Simulation summary

Within PBE, NbO8Ti2Zr (C222, No. 21) is found to have a largest spin moment on one atom of 0.244 μB.